We ran r2SCAN+DMFT at 600 K with no U on the anions, paramagnetic, from the conductivity under 0.5 eV on Li5MoO5 (C2/m, monoclinic) and found that its plasma energy of the conductivity under 0.5 eV by DMFT is 2.07 eV.
When the (131) surface of Sc3AsTe2 (C2/m) is calculated with r2SCAN+rVV10, the work function is 3.46 eV.